{"compound": "a free-standing (010) film of 6 cation layers cut from polar orthorhombic (Pca21) ZrO2", "system": "polar axis c, at +1.5% biaxial strain, bare", "method": "one-shot HSE06 on r2SCAN+rVV10 orbitals and geometries", "remark": "not checked against measurements", "E_bulk(parent crystal, same strain) − E_bulk(monoclinic P21/c, unstrained) [meV per cation]": 82.4}
{"compound": "O vacancy near the amorphous SiO₂/amorphous InGaZnO₄ interface", "system": "6.4 angstroms inside the InGaZnO₄ (amorphous) from interface 1", "method": "HISS", "remark": "one site in one model; shallow levels aren't counted; a nearby site is lower; a lower state of another sort isn't counted; a lower structure may be missing", "stable charge state q at EF = EV (amorphous InGaZnO₄) [e]": 2, "stable defect charge for the Fermi level at the bottom of the conduction band of amorphous InGaZnO₄ [e]": 0.00}
{"compound": "OH-terminated amorphous SiO₂ (4.1 OH nm⁻²)", "system": "bis(cyclopentadienyl)dimethylhafnium adsorbed, supercell area 1.45 nm², p_gas = 10 Pa", "method": "transition-state theory on HSE06-D3(BJ)//r2SCAN+rVV10", "remark": "not checked against measurements; one patch of a glass that a learned potential made; the slab has a lower form", "log₁₀ of the equilibrium fractional surface coverage of the undissociated molecule at 250 °C, reactions excluded": -2.2}
{"compound": "Ag⁺ + Br⁻ ion-pair channel in gas-phase electron–AgBr collisions", "method": "ωB97M-V//ωB97X-D3(BJ)", "remark": "not checked against measurements", "0 K thermochemical limit for the reaction [eV]": 6.90}
{"compound": "Σ3 (112) symmetric tilt grain boundary about the [11̄0] axis in CsCl-type RuAl, with Ni substituting for Ru", "system": "segregant areal density 1.15 nm^-2", "method": "PBEsol + Landauer transport", "remark": "the same calculation in r2SCAN missed its lab check on pure metals' clean boundaries; the solute hardly binds there; the solute's site lies off the boundary plane; may not be converged", "change in specific resistance relative to the clean grain boundary [fΩ m²]": 0.073, "resistance–area product (RA) [fΩ m²]": 0.695, "⟨R⟩, average electron reflection probability [%]": 48.7, "conductance per area from the Landauer formula [×10¹⁵ S/m²]": 0.7008}
{"compound": "scission of chemisorbed SiBr into Br and Si adatoms on Si-terminated NbSi₂(101̄2)", "method": "harmonic transition-state theory on RPBE//rev-vdW-DF2", "remark": "no saddle, as the path falls straight to the products", "log10 kf(200 °C) in s⁻¹": 4.8, "log10 kf(300 °C) in s⁻¹": 6.1, "log10 kf(400 °C) in s⁻¹": 7.1, "log10 of the backward rate constant in site⁻¹ s⁻¹ at 300 °C and unit coverages": 5.8}
{"compound": "Ta", "space_group": "Im-3m", "system": "Sc on Ta's site", "method": "r2SCAN + defect scattering theory", "dilute-limit defect resistivity per at.% [μΩ cm per at.%]": 2.42}
{"compound": "gaseous Fe(chd)(CO)3", "system": "chd: 1,3-cyclohexadiene", "method": "ωB97M-V//PBE0-D3(BJ)", "spin multiplicity of the ground state": 1}
{"compound": "H interstitial in amorphous In-Ga-O (In:Ga = 2:1)", "system": "q = -1, d(H–In) = 1.96, 1.98, 2.31 Å, shortest d(H–O) = 2.47 Å", "method": "r²SCAN", "remark": "a learned potential made the glass; this method's wavenumbers just missed their lab check", "highest H vibrational frequency in the harmonic approximation [cm^-1]": 1228, "net Bader charge of H [e]": -0.49}
{"compound": "amorphous In-Ga-Zn oxide (In:Ga:Zn = 1:3:6)", "system": "Ga atom (with a share of the trapped electrons; neighbours O at 1.83, 1.83 and 1.93 Å; nearest metal Zn at 2.64 Å; 1.58 Å from the defect) at an O vacancy (charge 0; the missing O was bonded to 1 Ga and 3 Zn; nearest metals Ga at 1.6 Å, Zn at 1.6 Å, Zn at 1.9 Å, Zn at 2.5 Å and Zn at 3.3 Å)", "method": "r²SCAN", "remark": "not checked against measurements; a learned potential made the glass; with the core hole its sign may differ", "initial-state Ga 1s binding energy relative to the average for gallium in the defect-free film [eV]": 0.17, "Ga 1s binding energy shift without final-state effects, relative to the same atom in the absence of the defect [eV]": 0.28}
{"compound": "splitting of CH₃C(C)CC(CH₃)CO* into co-products CH₃C(C)CCCH₃* and CO* on the (101̄1) face of ruthenium", "method": "RPBE//rev-vdW-DF2", "ETS − EIS, with the adsorbed reactant as initial state [eV]": 0.82}
{"compound": "gas-phase reaction BH2(NEt2) → BH(NEt2) + H", "method": "a collision-limit estimate on CCSD(T)//PBE0-D3(BJ)", "remark": "not checked against measurements", "common logarithm of an upper bound on the high-pressure-limit rate constant in s⁻¹ at 200 °C": -31.8, "common logarithm of an upper bound on the high-pressure-limit rate constant in s⁻¹ at 300 °C": -23.2, "common logarithm of an upper bound on the high-pressure-limit rate constant in s⁻¹ at 400 °C": -17.2}